formula	symmetry	system	theory	result
Te6 V2 Zr1	-	substitutional P impurity at the Te site (P_{Te}) (next to 2 V and 1 Zr) in a sheet, 1/18 substitution	DFT-PBEsol	density of states within about 0.4 eV of the Fermi level 0.662 states/eV per atom; largest spin moment on one atom 1.110 μB
Zr2RuGa3	P63/mmc	neutral Ru-on-Zr antisite, 36-atom cell	r2SCAN+SOC	density of states within about 0.4 eV of the Fermi level 0.533 states/eV per atom
Co1 Mn1 Pt1 Zn1	F-43m	-	DFT-PBEsol	density of states within about 0.4 eV of the Fermi level 0.676 states/eV per atom; spin polarisation near the Fermi level 30.30 %; largest spin moment on one atom 3.087 μB
WMoSiGe3	Amm2	neutral Si-on-W antisite, 36-atom cell	BEEF-vdW	density of states within about 0.4 eV of the Fermi level 0.308 states/eV per atom